Q: What does PBEsol give for a neutral v_Bi center (site 1 of 2) in Pd3Bi (Pmma, orthorhombic) (supercell of 32 atoms)?
A: The density of states within about 0.4 eV of the Fermi level is 0.636 states/eV per atom.

Q: What does r²SCAN give for a neutral v_Ga center in Fe2GaAl (Fm-3m, cubic) (supercell of 32 atoms)?
A: The density of states within about 0.4 eV of the Fermi level is 0.661 states/eV per atom, the spin polarisation near the Fermi level is -46.79 % and the largest spin moment on one atom is 2.751 μB.

Q: What does r²SCAN give for a neutral In vacancy in Sc4InGaN2 (P-6m2) (32-atom cell)?
A: The density of states within about 0.4 eV of the Fermi level is 0.514 states/eV per atom.

Task: estimate the mBEEF result for HfCr3C2N2 (P-1, triclinic).
Answer: density of states within about 0.4 eV of the Fermi level 0.485 states/eV per atom

Task: estimate the PBEsol result for a neutral Ni_Ge center in FeNi6Ge (P4/mmm, tetragonal) (supercell of 32 atoms).
Answer: density of states within about 0.4 eV of the Fermi level 0.962 states/eV per atom, spin polarisation near the Fermi level -37.48 %, net spin moment of the cell 21.96 μB and largest spin moment on one atom 2.851 μB

Q: What does HSE06 give for Hf2Te3 (R-3, rhombohedral)?
A: The density of states within about 0.4 eV of the Fermi level is 0.360 states/eV per atom.

Task: estimate the HSE06 result for a neutral Mn_Rh center in MnRh2TeO8 (P2/m, monoclinic) (supercell of 24 atoms).
Answer: density of states within about 0.4 eV of the Fermi level 0.067 states/eV per atom, spin polarisation near the Fermi level 61.47 %, net spin moment of the cell 10 μB and largest spin moment on one atom 3.270 μB

Q: What does LDA give for a neutral v_Rb center in RbMnSe2 (I-4m2, tetragonal) (supercell of 36 atoms)?
A: The density of states within about 0.4 eV of the Fermi level is 0.481 states/eV per atom, the spin polarisation near the Fermi level is 97.47 %, the net spin moment of the cell is 35 μB and the largest spin moment on one atom is 4.074 μB.

Task: estimate the r2SCAN+rVV10 result for a Mo_Mn center (14-fold site) in LaMn12 (I4/mmm, tetragonal) (with 4.17% molybdenum) (remark: doubtful: the run may have ended in a false, metastable or unconverged electronic or spin state).
Answer: density of states within about 0.4 eV of the Fermi level 0.999 states/eV per atom, spin polarisation near the Fermi level -53.46 %, net spin moment of the cell 79.75 μB and largest spin moment on one atom 3.881 μB

Task: estimate the PBEsol result for a neutral v_Nb center (site 1 of 2) in Hf2Nb2WC5 (R3m, rhombohedral) (supercell of 40 atoms).
Answer: density of states within about 0.4 eV of the Fermi level 0.234 states/eV per atom

Q: What does optB88-vdW give for a neutral Ni_Sc center in ScIrNiIn (F-43m, cubic) (supercell of 32 atoms)?
A: The density of states within about 0.4 eV of the Fermi level is 0.618 states/eV per atom.

Task: estimate the PBEsol result for a Ca_Ba center (14-fold site) in Ba5SnGe2 (Fmmm, orthorhombic) (on 1 of 20 sublattice sites).
Answer: density of states within about 0.4 eV of the Fermi level 0.577 states/eV per atom